Computed values

SmCu4Al8 (I4/mmm) | r2SCAN | average Bader volume per Sm atom 18.5 Å³ | average Bader volume per Cu atom 18.3 Å³ | average Bader volume per Al atom 13.1 Å³
Sc3Ga4 (#139) | r2SCAN | average Bader volume per Sc atom 12.3 Å³ | average Bader volume per Ga atom 24.1 Å³
CuP4 (#14) | r2SCAN | average Bader volume per Cu atom 12.3 Å³ | average Bader volume per P atom 17.9 Å³
AgGaSn (#8) | r2SCAN | average Bader volume per Ag atom 19.5 Å³ | average Bader volume per Ga atom 18.0 Å³ | average Bader volume per Sn atom 24.0 Å³
HfSiO4 (I41/amd) | r2SCAN | average Bader volume per Hf atom 9.4 Å³ | average Bader volume per Si atom 2.8 Å³ | average Bader volume per O atom 13.1 Å³
C16H8N4O4 (P-1) | r²SCAN+rVV10 | average Bader volume per C atom 8.5 Å³ | average Bader volume per H atom 4.6 Å³ | average Bader volume per O atom 16.5 Å³ | average Bader volume per N atom 14.6 Å³
CaY3Mg4 (#123) | r2SCAN | average Bader volume per Ca atom 16.8 Å³ | average Bader volume per Y atom 25.2 Å³ | average Bader volume per Mg atom 34.0 Å³
Ca2ZnGe2 (#12) | r2SCAN | average Bader volume per Ca atom 14.8 Å³ | average Bader volume per Zn atom 19.1 Å³ | average Bader volume per Ge atom 30.9 Å³
CoNi4Ru (C2/m) | r2SCAN | average Bader volume per Co atom 10.4 Å³ | average Bader volume per Ni atom 10.7 Å³ | average Bader volume per Ru atom 14.2 Å³
LaCeMg2Hg4 (#166) | r2SCAN | average Bader volume per La atom 22.6 Å³ | average Bader volume per Ce atom 21.8 Å³ | average Bader volume per Mg atom 8.7 Å³ | average Bader volume per Hg atom 34.4 Å³
K3PdH3 (#136) | r2SCAN | average Bader volume per K atom 22.8 Å³ | average Bader volume per Pd atom 38.8 Å³ | average Bader volume per H atom 13.7 Å³
K(NH3)2Cl (#15) | r²SCAN+rVV10 | average Bader volume per K atom 20.0 Å³ | average Bader volume per N atom 17.9 Å³ | average Bader volume per H atom 3.7 Å³ | average Bader volume per Cl atom 34.4 Å³
FeCo2Ir9 (P4/mmm) | r2SCAN | average Bader volume per Fe atom 8.9 Å³ | average Bader volume per Co atom 9.2 Å³ | average Bader volume per Ir atom 15.1 Å³
PrDyCrN4 (#11) | r2SCAN | average Bader volume per Pr atom 18.1 Å³ | average Bader volume per Dy atom 13.8 Å³ | average Bader volume per Cr atom 7.2 Å³ | average Bader volume per N atom 14.9 Å³
Ba2CaIn2O6 (#139) | r2SCAN | average Bader volume per Ba atom 24.0 Å³ | average Bader volume per Ca atom 12.0 Å³ | average Bader volume per In atom 12.6 Å³ | average Bader volume per O atom 15.1 Å³
Rb2CuHgBr5 (#36) | r²SCAN+rVV10 | average Bader volume per Rb atom 27.5 Å³ | average Bader volume per Cu atom 16.4 Å³ | average Bader volume per Hg atom 21.9 Å³ | average Bader volume per Br atom 37.9 Å³
V2CoRh5 (Pbam) | r2SCAN | average Bader volume per V atom 9.1 Å³ | average Bader volume per Co atom 10.9 Å³ | average Bader volume per Rh atom 15.1 Å³
Cs2RbNbTe4 (I-42m) | r²SCAN+rVV10 | average Bader volume per Cs atom 41.1 Å³ | average Bader volume per Rb atom 31.9 Å³ | average Bader volume per Nb atom 18.6 Å³ | average Bader volume per Te atom 56.9 Å³
SrCa2Cu (#123) | r2SCAN | average Bader volume per Sr atom 34.7 Å³ | average Bader volume per Ca atom 22.7 Å³ | average Bader volume per Cu atom 41.8 Å³
VNi2Pt5 (#55) | r2SCAN | average Bader volume per V atom 8.8 Å³ | average Bader volume per Ni atom 10.2 Å³ | average Bader volume per Pt atom 16.4 Å³
Ag2SbTe2 (#2) | r²SCAN+rVV10 | average Bader volume per Ag atom 20.2 Å³ | average Bader volume per Sb atom 31.6 Å³ | average Bader volume per Te atom 34.3 Å³
Ba2Au3InAl4 (#115) | r2SCAN | average Bader volume per Ba atom 25.7 Å³ | average Bader volume per Au atom 34.5 Å³ | average Bader volume per In atom 27.1 Å³ | average Bader volume per Al atom 13.0 Å³
Fe2ZrF8 (#12) | r²SCAN+U | average Bader volume per Fe atom 10.1 Å³ | average Bader volume per Zr atom 9.9 Å³ | average Bader volume per F atom 14.6 Å³
C16H10Br2F4N6O2 (#2) | r²SCAN+rVV10 | average Bader volume per C atom 8.4 Å³ | average Bader volume per H atom 4.5 Å³ | average Bader volume per O atom 16.8 Å³ | average Bader volume per N atom 15.5 Å³ | average Bader volume per Br atom 33.2 Å³ | average Bader volume per F atom 15.7 Å³
Mg4MnPt5 (P4/mmm) | r2SCAN | average Bader volume per Mg atom 5.1 Å³ | average Bader volume per Mn atom 10.3 Å³ | average Bader volume per Pt atom 24.5 Å³
warwickite-type CoFeO(BO3) | r²SCAN+U | average Bader volume per Co atom 9.1 Å³ | average Bader volume per Fe atom 7.7 Å³ | average Bader volume per B atom 1.6 Å³ | average Bader volume per O atom 12.5 Å³
Mg2ScCr3S8 (#166) | r2SCAN | average Bader volume per Mg atom 6.4 Å³ | average Bader volume per Sc atom 9.8 Å³ | average Bader volume per Cr atom 9.9 Å³ | average Bader volume per S atom 27.6 Å³
LaYIr2Ge4 (#71) | r2SCAN | average Bader volume per La atom 21.8 Å³ | average Bader volume per Y atom 14.5 Å³ | average Bader volume per Ir atom 22.9 Å³ | average Bader volume per Ge atom 18.8 Å³
V3MoSe8 (#6) | r²SCAN+rVV10 | average Bader volume per V atom 9.9 Å³ | average Bader volume per Mo atom 14.0 Å³ | average Bader volume per Se atom 25.2 Å³
Zr2Ru6B (Fm-3m) | r2SCAN | average Bader volume per Zr atom 12.2 Å³ | average Bader volume per Ru atom 16.3 Å³ | average Bader volume per B atom 6.7 Å³
Ca5TiSn4(BO3)10 (P-1) | r2SCAN | average Bader volume per Ca atom 11.9 Å³ | average Bader volume per Ti atom 6.8 Å³ | average Bader volume per Sn atom 9.6 Å³ | average Bader volume per B atom 1.5 Å³ | average Bader volume per O atom 14.2 Å³
dichloroquinacridone (#2) | r²SCAN+rVV10 | average Bader volume per C atom 9.2 Å³ | average Bader volume per H atom 5.2 Å³ | average Bader volume per O atom 15.9 Å³ | average Bader volume per N atom 12.8 Å³ | average Bader volume per Cl atom 30.1 Å³